formula, symmetry, functional, bulk modulus [GPa]
UBC, No. 63, GGA-PBEsol, 229
IrSiTe, No. 43, r2SCAN+rVV10, 148
PtPd3B2, No. 6, r²SCAN, 195
SbPSeS2, No. 14, r2SCAN+D4, 18
Ti5Na2O10, No. 10, r²SCAN, 128
CuSr2AsTe, No. 194, r2SCAN+rVV10, 52
Tc3Si, C2/m, GGA-PBEsol, 304
Mo2NiO7, No. 2, r2SCAN+U+rVV10, 88